HSE12 run on MgTiZn2(110) (Fm-3m), d_slab = 8.9 Å (remark: doubtful: it includes the strain energy of another functional's geometry) finished: surface energy per unit area = 1.25 J/m^2
GGA-PBEsol run on Ir2Rh(001) (I4_1/amd), d_slab = 5.7 Å finished: surface energy per unit area = 3.10 J/m^2
r²SCAN run on ordered In0.5Ga0.5S(001) (C2/c), d_slab = 11.9 Å finished: surface energy per unit area = 0.47 J/m^2
HSE12s run on YZnRhGe2(100) (I-4m2), d_slab = 6.0 Å (remark: doubtful: it includes the strain energy of another functional's geometry) finished: surface energy per unit area = 1.50 J/m^2